First-principles data

Crystal, Symmetry, Case, Method, Remark, Change in unrelaxed cleavage energy per Fe atom with respect to the pristine crystal [eV], "Critical stress σc for rigid cleavage, estimated at the r²SCAN peak-stress opening [GPa]", "Peak traction change Δσ_max/σ_max,0 relative to the pure crystal (estimated at the r²SCAN peak opening) [%]"
hexagonal AlN, "P6_3mc, no. 186", "(10-10) cleavage with Fe replacing Al atoms at the fracture plane, wurtzite structure, 1.62 Fe per nm² or 1 per 4 primitive cells of the plane, neutral cell, cut between atomic planes 1.79 Å apart, with Al and N outermost on both sides", PBEsol on rescaled r2SCAN geometries, not checked against measurements, -0.85, 40.8, -3.1